DFT results

rev-vdW-DF2 predicts that the reaction Rh(chd)* → Rh(cyclo[CH₂CHCHCHCHCH])* + H* on Rh(100) (chd: 1,3-cyclohexadiene) has a d_TS(C-H), breaking bond of 1.45 angstrom, an absolute value of the transition-state imaginary frequency, frozen slab of 493 cm-1, a net Bader charge of the adsorbate at the transition state of 0.12 e and a zero-point energy contribution to the forward activation barrier of -0.11 eV.